Calculations on a V_O–2H complex near the a-Al2O3/bixbyite In2O3(001) interface (at a depth of 0.1 Å in amorphous Al2O3 from interface 1) with HSE06 (remark: one site in one model; one charge is only metastable; the passivant doesn't stay bonded at the defect; its depth differs with its charge; this method missed its lab check) yield a position of the +2/+1 defect level above the bixbyite In2O3 valence band maximum of 6.32 eV and a position of the +2/0 defect level above the bixbyite In2O3 valence band maximum of 3.73 eV.